Computed values

With DFT (r2SCAN), we obtain for Hf2FeGe2 (C2/m, No. 12) an incompressibility of 146 GPa.